uncoated wurtzite-phase ZnO (10-10), ordered monolayer of the carboxylic acid C19H38O2 (R-COOH → RCOO* + H*, R = octadecyl, H* on a surface anion), 2.98 molecules per nm², 1 per cell by rev-vdW-DF2 (remark: this kind of calculation missed its lab check; such tilts were far too large) → chain tilt θ_t away from the perpendicular to the surface 57 deg